Computed values

## Sc2Te3(001)/SnF4(001) heterostructure
r2SCAN+rVV10 with HSE06 band edges results
valence offset (film less substrate): 5.61 eV
conduction offset (film less substrate): 0.39 eV

## hexagonal BN(0001)/InGaAs2(100) [zincblende (110)] heterostructure
r2SCAN+rVV10 with HSE06 band edges results
valence offset (film less substrate): -1.73 eV
conduction offset (film less substrate): 3.23 eV

## RbHoO2(0001)/K2PtCl6(111) heterostructure
r2SCAN+rVV10 with HSE06 band edges results
remark: 4f levels left out
valence offset (film less substrate): 1.74 eV
conduction offset (film less substrate): 3.88 eV

## YF3(010)/Mg2Ge(110) heterostructure
r2SCAN+rVV10 with HSE06 band edges results
valence offset (film less substrate): -7.40 eV
conduction offset (film less substrate): 2.49 eV

## YNiSb(110)/La2O2Te(103) heterostructure
r2SCAN+rVV10 with HSE06 band edges results
valence offset (film less substrate): 1.01 eV
conduction offset (film less substrate): -1.21 eV

## I-4 ZnAl2Se4(100) on I41/amd BaCu2O2(001)
r2SCAN+rVV10 with HSE06 band edges results
valence offset (film less substrate): -2.34 eV
conduction offset (film less substrate): -1.70 eV

## BaMg2Bi2(10-11)/Zr3GeO8(103) heterostructure
r2SCAN+rVV10 with HSE06 band edges results
valence offset (film less substrate): 3.99 eV
conduction offset (film less substrate): -1.15 eV

## Al5C3N(0001)/MgTiO3(0001) heterostructure
r2SCAN+rVV10 with HSE06 band edges results
valence offset (film less substrate): 2.93 eV
conduction offset (film less substrate): -0.04 eV

## Cu3TaSe4(110)/CdTe(110) heterostructure
r2SCAN+rVV10 with HSE06 band edges results
valence offset (film less substrate): -0.08 eV
conduction offset (film less substrate): 1.03 eV

## PdSe2(001)/SrN6(001) heterostructure
r2SCAN+rVV10 with HSE06 band edges results
valence offset (film less substrate): 2.77 eV

## cubic CuI(110)/AlInAs2(112) [zincblende (110)] heterostructure, fit 2
r2SCAN+rVV10 with dielectric-dependent hybrid r2SCAN band edges results
remark: not checked against measurements
valence offset (film less substrate): -0.27 eV
conduction offset (film less substrate): 1.07 eV

## F-43m ZnSe(110) on Fm-3m MgO(100)
r2SCAN+rVV10 with HSE06 band edges results
valence offset (film less substrate): 0.49 eV
conduction offset (film less substrate): -3.86 eV

## KNbO3(010)/Pb2O3(100) heterostructure
r2SCAN+rVV10 with HSE06 band edges results
valence offset (film less substrate): -1.70 eV
conduction offset (film less substrate): -0.39 eV

## KTbS2(0001)/CaF2(111) heterostructure
r2SCAN+rVV10 with HSE06 band edges results
remark: 4f levels left out
valence offset (film less substrate): 7.34 eV
conduction offset (film less substrate): 0.99 eV

## ZnSiAs2(100)/CuCl(100) heterostructure, fit 2
HSE06 hybrid DFT results
remark: this method missed its lab check
valence offset (film less substrate): 0.50 eV
conduction offset (film less substrate): -0.16 eV

## Ag2MoO4(110)/CdTe(110) heterostructure
r2SCAN+rVV10 with HSE06 band edges results
valence offset (film less substrate): -1.03 eV
conduction offset (film less substrate): 1.17 eV

## SnO2(100)/YPtSb(110) heterostructure
r2SCAN+rVV10 with HSE06 band edges results
valence offset (film less substrate): -3.43 eV
conduction offset (film less substrate): -1.22 eV

## AlAs(110)/ZnGeAs2(110) heterostructure
r2SCAN+rVV10 with HSE06 band edges results
remark: not checked against measurements
valence offset (film less substrate): -0.68 eV
conduction offset (film less substrate): 0.28 eV

## cubic CdSe(110)/AgAlTe2(110) heterostructure
r2SCAN+rVV10 with HSE06 band edges results
remark: not checked against measurements
valence offset (film less substrate): -0.67 eV
conduction offset (film less substrate): -1.24 eV

## trigonal Si3N4(10-10)/CsH(110) heterostructure
r2SCAN+rVV10 with HSE06 band edges results
valence offset (film less substrate): -1.51 eV
conduction offset (film less substrate): 1.41 eV

## tetragonal PbTiO3(100)/Ge(100) heterostructure
r2SCAN+rVV10 with HSE06 band edges results
valence offset (film less substrate): -2.41 eV
conduction offset (film less substrate): -0.22 eV

## SrZrN2(10-14)/Ag2GeS3(100) heterostructure
r2SCAN+rVV10 with HSE06 band edges results
valence offset (film less substrate): 1.06 eV
conduction offset (film less substrate): 0.58 eV

## 4H SiC(10-10)/Ca2Sn(100) heterostructure
r2SCAN+rVV10 with HSE06 band edges results
valence offset (film less substrate): -1.83 eV
conduction offset (film less substrate): 0.94 eV

## NbRuSb(100)/Ca4As2O(001) heterostructure
r2SCAN+rVV10 with HSE06 band edges results
valence offset (film less substrate): 1.03 eV
conduction offset (film less substrate): 0.16 eV